| Formula | Space group | System | Method | Remark | Result | experiment |
|---|---|---|---|---|---|---|
| bcc Ta | - | - | PBEsol | - | calculated band gap Eg 0.0 eV | band gap = 0 eV (a metal, no gap) |
| tetragonal MnPd | No. 123 | - | WC | not the ground state | total magnetic moment per atom 2.2 Bohr magnetons per atom | - |
| cubic DyCuPb | No. 216 | - | HISS | doubtful: the cells may be in different spin or electronic states, so their differences needn't come from the stated change | density of states within about 0.4 eV of the Fermi energy 1.357 states/eV per atom; near-EF spin polarization -92.70 %; maximum local spin moment 4.936 Bohr magnetons | - |
| Pb2Sn3HgTe6 | C2/m | -0.8% uniaxial strain along [010] | PBEsol | - | atomic volume 31 A^3/atom | - |
| orthorhombic Nb2WHfO8 | No. 65 | at the lattice parameters of Nb2WTiO8 | HSE06 | doubtful | calculated Eg (direct) 0.593 eV | - |
| orthorhombic RuPd3Pt2Si3 | No. 38 | - | rVV10 | doubtful: it includes the strain energy of another functional's geometry | ΔEf -0.5 eV atom⁻¹ | - |
| Hf2ZrSnS8 | P1 | P1 order | r²SCAN+D3(BJ) | - | calculated band gap Eg 1.0 eV | - |
| 1T-TaS2 | - | - | rev-vdW-DF2 | - | density of states within about 0.2 eV of the Fermi energy 0.490 states/eV per atom; average Fermi velocity 5.367 10⁵ m/s; polycrystalline shear modulus in the Voigt-Reuss-Hill approximation 36.75 GPa; Hill Young's modulus EH 88.35 GPa; elastic modulus C11 176.8 GPa; elastic modulus C12 32.41 GPa | - |
| orthorhombic Ga2AlAsP2 | No. 20 | - | PBEsol | - | lowest optical-branch frequency at the BZ center (negative for an imaginary mode) 84.61 1/cm; average electronic part of the relative permittivity 10.48; mean long-wavelength refractive index 3.238 | - |
| YRuPO | P4/nmm | +1% biaxial strain in the (001) plane, other dimensions held | PBEsol+DMFT | - | maximum dynamically screened moment of a d shell in the paramagnetic state 0.077 Bohr magnetons; maximum equal-time d-shell moment 1.444 Bohr magnetons; quasiparticle mass enhancement 1.085 | - |
| Pt7Ni | Fm-3m | no spin | BEEF-vdW | doubtful: it includes the strain energy of another functional's geometry | total energy minus that of the run with ferromagnetic starting moments 96.86 meV per Ni atom | - |
| BaMnNiAs2 | I-4m2 | spins parallel | LDA | doubtful | atomic volume 19 A^3/atom | - |